Calculated properties

La2HfZrO7 (Cm) (at 10 GPa) was studied in HSE06, where its theoretical smallest direct gap equals 4.701 eV. FrAu2CuS2 (C2/m) was studied in r²SCAN+D3(BJ), where its hole mass (harmonic mean over directions) equals 0.549 m_e. Within HSE06, rhombohedral Fe2BiLaO6 (R32, rhombohedral) (remark: doubtful: the cell and its end members may not have kept one structure) is found to have an energy of mixing from LaFeO3 and BiFeO3 in the R-3c structure of -1.887 meV/atom. hexagonal Ga2CuAgO4 (P-6m2, hexagonal) (under an applied pressure of 3 GPa) was studied in HSE06, where its lowest optical phonon at the zone centre (negative if imaginary) equals 40.28 cm⁻¹. Within MACE-MPA-0 (machine-learned potential), tetragonal Al2CuCo3 (P4mm, tetragonal) ((001)-plane biaxial strain: +3%, cell clamped out of plane) is found to have an energy relative to the unstrained cell of 19.16 meV/atom and a mean in-plane stress, positive in tension of 8.183 GPa. Within LDA+SOC, ScLiSe2 (R3m) is found to have a mean electron mass of 0.85 electron masses. Within HSE06, monoclinic SnHgCu2S2TeSe (Cm, monoclinic) is found to have a volume of 24.5 Å³ per atom. Within PBEsol, wolframite-type magnesium tungsten oxide (P2/c, monoclinic) ((001)-plane biaxial strain: +2%, cell clamped out of plane) is found to have an energy relative to the unstrained cell of 8.069 meV/atom and a mean in-plane stress, positive in tension of 5.565 GPa. Within PBEsol, tetragonal PbGeP2 (I-42d, tetragonal) (remark: doubtful: the cell is unstable against strain in DFT) is found to have an elastic constant C11 of 120.3 GPa, an elastic constant C12 of 64.49 GPa, an elastic constant C13 of 38.67 GPa, an elastic constant C33 of 43.26 GPa and an elastic constant C44 of 17.09 GPa. Within HSE06+D3(BJ), trigonal Mo3WSe4Te4 (P3m1, trigonal) ([1-100], [11-20] shear strain component = +2.25%) is found to have a theoretical band gap of 0.65 eV. MgZr3Pt2PdAl2 (Amm2) was studied in PET-OMat-S (machine-learned potential), where its volume equals 18.3 Å³ per atom. monoclinic NbLuS4 (C2/c, monoclinic) was studied in SCAN+rVV10 (remark: doubtful: it includes the strain energy of another functional's geometry), where its energy of formation equals -1.52 eV per atom. Within HSE06, orthorhombic platinum monosilicide ((100)-plane biaxial strain: +3%, cell clamped out of plane) (remark: without LO-TO splitting) is found to have a top optical phonon of 391 cm⁻¹. ZrCu5 (F-43m) was studied in r²SCAN+SOC (remark: doubtful: it includes the strain energy of another functional's geometry), where its energy of formation equals -0.13 eV per atom. cubic Ga4InCuO8 (F-43m, cubic) was studied in MACE-MPA-0 (machine-learned potential), where its shear modulus (Hill average) equals 56.89 GPa, its Young's modulus (Hill average) equals 151.5 GPa, its elastic constant C11 equals 196.5 GPa, its elastic constant C12 equals 126.1 GPa, its elastic constant C44 equals 78.48 GPa and its highest zone-centre vibration of the computed cell equals 648.0 cm⁻¹. tetragonal rhodium aluminide (RhAl) (P4/mmm, tetragonal) was studied in PBEsol, where its density of states within about 0.4 eV of the Fermi level equals 0.353 states/eV per atom, its shear modulus (Hill average) equals 100.1 GPa, its Young's modulus (Hill average) equals 259.6 GPa, its highest zone-centre vibration of the computed cell equals 341.3 cm⁻¹, its Poisson's ratio (Hill average) equals 0.297 and its longitudinal speed of sound in a polycrystal equals 6.495 km/s. tetragonal Tl2PBi (I-42d, tetragonal) (cell parameters taken from In2PBi) was studied in LDA, where its density of states within about 0.2 eV of the Fermi level equals 0.124 states/eV per atom. Within r2SCAN, tetragonal Au2BaO2 (I41/amd, tetragonal) is found to have an energy of formation of -1.27 eV per atom. Within PET-MAD-S 1.6+D3(BJ) (machine-learned potential), tetragonal ruthenium(VIII) oxide (RuO4) (I-42m, tetragonal) is found to have a volume of 15.4 Å³ per atom. trigonal PbCs2F6 (P-3m1, trigonal) was studied in PET-MAD-S 1.6 (machine-learned potential), where its energy of formation equals -2.68 eV per atom. Within optB88-vdW, monoclinic Pb7S2Se2Te3 (C2/m, monoclinic) is found to have an energy of formation of -0.60 eV per atom. rhombohedral trizirconium tetranitride (Zr3N4) (R-3m, rhombohedral) was studied in SCAN0, where its theoretical band gap equals 2.86 eV. Measurements on Zr3N4 (cubic (c-Zr3N4), I-43d) find a band gap of 1.6 eV. monoclinic PbMgSSe (C2/m, monoclinic) was studied in PBEsol (remark: doubtful), where its mean electronic relative permittivity equals 10.23 and its long-wavelength refractive index (mean over directions) equals 3.199. cubic AgSF6 (Fm-3m, cubic) was studied in LDA, where its energy of formation equals -1.57 eV per atom. Within HSEsol, rhombohedral RhAgSe2 (R3m, rhombohedral) is found to have a theoretical smallest direct gap of 1.280 eV. Within HSE06, γ''-Ni3Nb (uniaxially strained by +1% along [001]) is found to have a density of states within about 0.2 eV of the Fermi level of 0.273 states/eV per atom, a mean Fermi velocity of 6.006 10⁵ m/s, an energy relative to the unstrained cell of 0.811 meV/atom and a uniaxial stress, positive in tension of 2.241 GPa. Within PBEsol, hexagonal CuBaGe (P-6m2, hexagonal) (remark: doubtful: two programs disagree under PBEsol) is found to have a resistivity times mean free path, ρλ (along c) of 65.19 10⁻¹⁶ Ω m². Within PBEsol, monoclinic Sn4GeSi3 (Cm, monoclinic) is found to have a bulk modulus of 60 GPa. Within HSE06, orthorhombic Re2S2TeSe (Imm2, orthorhombic) is found to have an energy of formation of -0.51 eV per atom. trigonal Zn2Cu2MgSr (P-3m1, trigonal) was studied in LDA, where its volume equals 18.1 Å³ per atom. Within r²SCAN+D3(BJ), monoclinic SiSe2F5 (C2/m, monoclinic) is found to have a volume of 15.6 Å³ per atom. Within GW (G0W0 from HSE06), triclinic Ag4S3O3 (P1, triclinic) (remark: doubtful) is found to have a theoretical smallest direct gap of 1.031 eV.